GGA-PBEsol run on monoclinic Ba1 Ge1 Se4 Sr1 in Pm, monoclinic finished: enthalpy of formation = -1.32 eV per atom
HSE run on rhombohedral Ag1 Au2 Zn4 in R-3m, rhombohedral, cell parameters taken from Au₂CuZn₄ finished: average DOS within approximately ±0.2 eV of the Fermi level = 0.219 states/eV per atom
HISS run on KNaAsH in P3m1, on the lattice of KNaPH finished: theoretical VBM–CBM gap = 1.93 eV
WC run on rhombohedral I2 K1 Tl1 in R3m, rhombohedral finished: average volume per atom = 42.4 Å^3/atom
HSE run on Ba2TlTaO6 in Fm-3m, +1.6% uniaxial strain along [001], other dimensions held finished: wavenumber of the lowest-lying optical phonon at the Brillouin zone centre (negative if imaginary) = -91.53 cm^-1
GGA-PBEsol run on trigonal Ni1 V2 in P-3m1, trigonal finished: average volume per atom = 12.0 Å^3/atom
MACE-MPA-0 (machine-learned potential) run on Ba2Y2Ag2SeS5 in Cm finished: G_VRH = 25.57 GPa, E_VRH = 65.91 GPa, νH = 0.289, polycrystalline longitudinal sound velocity = 4.191 km/s, vt (polycrystal) = 2.284 km/s, Debye temperature (elastic) = 257.3 K
optB88-vdW run on trigonal Hf1 Se10 Zr4 in P-3m1, trigonal finished: hole effective mass mh* harmonically averaged over directions = 0.500 m_e
PET-OMat-S (machine-learned potential) run on tetragonal Ga1 Hf2 Nb2 in I4/mmm, tetragonal finished: enthalpy of formation = -0.22 eV per atom
r²SCAN run on beta-MoGe₂, +1.5% shear, axes [001] and [100] finished: mean NN distance = 2.660 Å, shortest Ge nearest-neighbour distance = 2.648 Å, longest Ge–X distance (X = first-shell neighbor) = 2.772 Å
r²SCAN0 run on tetragonal Li2 Mg1 Si1 Te4 in I-42m, tetragonal, under uniaxial strain of +2% in the [100] direction, other dimensions fixed finished: theoretical VBM–CBM gap = 3.08 eV
PET-OMat-S+D3(BJ) (machine-learned potential) run on monoclinic Li2 Lu1 S3 Se1 Y1 in Pm, monoclinic finished: wavenumber of the lowest-lying optical phonon at the Brillouin zone centre (negative if imaginary) = 68.41 cm^-1
r²SCAN+rVV10 run on Mg2CoZn2Hg in C2/m finished: average volume per atom = 16.1 Å^3/atom
GW (G₀W₀@HSE06) run on 6H-SiC in P6₃mc, hexagonal, (0001)-plane biaxial strain: +2.4% finished: theoretical direct band gap = 4.390 eV [observed: unstrained SiC (cubic, F-43m): smallest direct gap 6.0 eV (300 K)]
rVV10 run on trigonal Nb4 S3 Se5 in P3m1, trigonal, +1.2% uniaxial strain parallel to [1-100] finished: average volume per atom = 22.1 Å^3/atom
HSE run on rhombohedral Au1 Ca2 Zn3 in R-3m, rhombohedral finished: average DOS within approximately ±0.2 eV of the Fermi level = 0.460 states/eV per atom